DFT results

Formula	Symmetry	Method	Density of electronic states g(E) within roughly 0.2 eV on either side of the Fermi level [states/eV per atom]
Nb5Sn	Cmmm	HSE03	0.680